Simulation summary

Task: estimate the HSE06+D3(BJ) result for a neutral Li interstitial defect (Liᵢ) in NaAgCl₆ (P1̄) (32 atoms/cell).
Answer: computed largest E_g near the Fermi energy 1.019 eV, computed energy of the lowest unoccupied state relative to the highest occupied state 0.284 eV, total spin magnetic moment of the cell 1 μB and largest atomic spin magnetic moment 0.383 μB

Task: estimate the DFT-PBEsol result for Sb substituting for Ge (Sb_Ge) (site 3 of 5) in SnGe₁₁ (P31m) (site fraction 1/66) (remark: doubtful).
Answer: ΔE_sub 0.45 eV

Task: estimate the r2SCAN+D3(BJ) result for Te4Bi3AsCl4 (Cm).
Answer: directional harmonic mean hole mass ⟨1/m_h*⟩⁻¹ 0.734 m₀ and enthalpy of mixing ΔH_mix from the P63mc end members TeAsCl and TeBiCl 6.630 meV per atom

Task: estimate the r2SCAN+rVV10 result for SnGeSi₆ (Pmm2).
Answer: computed largest E_g near the Fermi energy 0.386 eV and computed energy of the lowest unoccupied state relative to the highest occupied state 0.386 eV

Task: estimate the DFT-PBEsol result for MgCd₃Te₄ (P4̄3m).
Answer: incompressibility 40 GPa

Q: What does r2SCAN+D4 give for CdHgZn₂S₃Se (Cm) (remark: doubtful: it includes the strain energy of another functional's geometry)?
A: The enthalpy of mixing ΔH_mix from the Cm end members Hg₂Zn₂S₃Se and Cd₂Zn₂S₃Se is -2.039 meV per atom.

Q: What does hybrid DFT (HSE06) give for a (112̄0)-oriented surface of LaPbSbO₆ (P312) (8.2 Å thick film)?
A: The IP is 7.76 eV.

Q: What does DFT-PBEsol give for Cd₆ZnS₇ (I4̄m2)?
A: The computed largest E_g near the Fermi energy is 1.088 eV and the computed energy of the lowest unoccupied state relative to the highest occupied state is 1.088 eV.

Q: What does hybrid DFT (HSE06) give for a (110)-oriented surface of Ta₃Mo (Imma) (7.9 Å thick film)?
A: The computed band gap E_g is 0.00 eV.

Q: What does HISS give for PbClBr (Pnma)?
A: The computed largest E_g near the Fermi energy is 4.742 eV and the computed energy of the lowest unoccupied state relative to the highest occupied state is 4.742 eV.

Q: What does DFT (r2SCAN) give for Li substituting for Zn (Li_Zn) (site 1 of 3) in MgZnSSe (Cm) (site fraction 1/9)?
A: The ΔE_sub is 0.57 eV.

Q: What does DFT (LDA) give for Re substituting for Si in FeSi2 (P4/mmm) (1 in 16) (remark: doubtful: it includes the strain energy of another functional's geometry)?
A: The ΔE_sub is 2.14 eV.

Q: What does BLYP give for Bi substituting for Ca (Bi_Ca) in K2NiF4-type Ca₂SiO₄ (site fraction 1/18)?
A: The total spin magnetic moment of the cell is 0.998 μB and the largest atomic spin magnetic moment is 0.363 μB.

Task: estimate the PBEsol+U result for NaFeO₆I (P312).
Answer: net magnetic moment μ 0.44 μB/atom

Q: What does DFT (r2SCAN) give for W substituting for Sc (W_Sc) in AlB2-type ScB₂ (P6/mmm) (site fraction 1/8)?
A: The lattice parameter a is 3.116 Å, the lattice parameter c is 3.472 Å, the mean dopant–neighbour distance over the 12 closest atoms is 2.463 Å and the change in average atomic volume is -3.173 %.

Task: estimate the DFT (r2SCAN) result for a (112̄0)-oriented surface of V₄InC₂As (P6̄m2) (7.6 Å thick film).
Answer: work function φ 4.12 eV

Task: estimate the MACE-MPA-0 (machine-learned potential) result for BaSr₂Zn (P4/mmm).
Answer: formation energy -0.09 eV per atom

Q: What does DFT (r2SCAN) give for W₂Ni₅Pt (Fmmm) (close dopant pair)?
A: The minimum distance between the two platinum atoms is 2.493 Å.

Task: estimate the hybrid DFT (HSE06) result for a neutral Ca antisite on the Zn site (Ca_Zn) in BaCa₂ZnSe₄ (Cmcm) (32 atoms/cell).
Answer: computed largest E_g near the Fermi energy 2.724 eV and computed energy of the lowest unoccupied state relative to the highest occupied state 2.724 eV

Task: estimate the DFT (r2SCAN) result for Hf substituting for Lu (site 2 of 2) in Lu2SiO5 (P21/c) (1 in 8).
Answer: total spin magnetic moment of the cell 1 μB

Q: What does HISS give for a neutral Nb antisite on the Ru site (Nb_Ru) in NbRuPt₂ (P4/mmm) (32 atoms/cell)?
A: The density of states within about 0.4 eV of the Fermi energy is 0.475 states/eV per atom.

Q: What does DFT-PBEsol give for PtZn₅Co₃ (Imm2)?
A: The average volume per atom is 12.4 Å³/atom.

Q: What does r2SCAN+SOC give for Zn substituting for Mg (Zn_Mg) (site 3 of 3) in Mg₅Y₃ (Cmmm) (site fraction 1/20)?
A: The density of states within about 0.4 eV of the Fermi energy is 0.743 states/eV per atom.

Task: estimate the r2SCAN+SOC result for a (100)-oriented surface of UBC (Cmcm) (5.4 Å thick film).
Answer: work function φ 3.54 eV

Task: estimate the DFT (r2SCAN) result for In substituting for Sn in MgAg2Sn (P4/mmm) (1 in 8).
Answer: density of states within about 0.4 eV of the Fermi energy 0.275 states/eV per atom

Task: estimate the SCAN result for Ca8Bi3AsO2 (Amm2) (remark: doubtful: it includes the strain energy of another functional's geometry).
Answer: formation energy -1.74 eV per atom

Q: What does DFT-PBEsol give for Co substituting for Ni (Co_Ni) (5-fold site) in SrNi₂Ga₂ (Cmme) (site fraction 1/12)?
A: The density of states within about 0.4 eV of the Fermi energy is 0.631 states/eV per atom.

Task: estimate the r2SCAN+rVV10 result for Li substituting for Al in NbRu2Al (Fm-3m) (1 in 8).
Answer: density of states within about 0.4 eV of the Fermi energy 0.348 states/eV per atom

Q: What does HSEsol give for a 2D slab of SnP₂O₆F₂ (P3̄) (layer count 2)?
A: The IP is 9.95 eV.

Task: estimate the hybrid DFT (HSE06) result for a (010)-oriented surface of NbW₃Mo₈ (Cmmm) (14.1 Å thick film).
Answer: computed band gap E_g 0.00 eV

Task: estimate the DFT (r2SCAN) result for N substituting for O (N_O) in CsRbSn₂O₃ (R3̄m) (site fraction 1/12).
Answer: total spin magnetic moment of the cell 0.926 μB and largest atomic spin magnetic moment 0.399 μB

Q: What does MS0 give for In substituting for Mo (In_Mo) (next to 2 Mo, 5 Se and 1 Te) in Mo₂Se₃Te (Pm) (site fraction 1/8)?
A: The density of states within about 0.4 eV of the Fermi energy is 0.296 states/eV per atom.